Simulation summary

crystal; symmetry; system; functional; result
CrB-type SrSi; Cmcm; (010) surface; r2SCAN+rVV10; γ_surf 0.6 J m-2
Ga2Si2O7; No. 14; -; Boltzmann equation in r2SCAN; "fractional contribution of intermode tunnelling to κph at T = 300 K from the phonon Boltzmann equation in r2SCAN 4.00 %; lattice thermal conductivity anisotropy ratio κ_max/κ_min at 300 K (BTE, r2SCAN) 1.33; minimum over directions of the lattice thermal conductivity κl at 300 K from r2SCAN Boltzmann transport 8.67 W/m-K; average frequency-normalised phonon linewidth at 300 K (Boltzmann transport, r2SCAN) 1.50 %; directionally averaged lattice contribution to the thermal conductivity at 300 K (DFT, r2SCAN) 10.2 W/m-K"
BaGa2As2O7; Pnma; -; DFT (r2SCAN); "crystal density 4.42 g cm⁻³; energy relative to the most stable decomposition products 3 meV atom⁻¹; atomization energy per atom 4.80 eV atom⁻¹"
Sr2Sb2O7; Imma; -; HSEsol; enthalpy of formation -2.3 eV atom⁻¹
FePO4·H2O; C2/c; -; r2SCAN+U; "G-modulus 45 GPa; elastic modulus 113 GPa"
TiSn2O4; No. 135; -; r2SCANh; enthalpy of formation -2.2 eV atom⁻¹
ZnGeAsP; No. 9; temperature: 300; derived from AMSET without the carriers' screening of phonons (r2SCAN's bands fitted to HSE06's, with spin-orbit coupling), and from the phonons' Boltzmann equation (r2SCAN); peak p-type ZT at 300 K with the calculated lattice thermal conductivity 0.0291
barium hafnium sulfide; No. 62; -; hybrid DFT (HSE06); "calculated smallest direct gap 2.04 eV; calculated Eg^SOC 1.93 eV"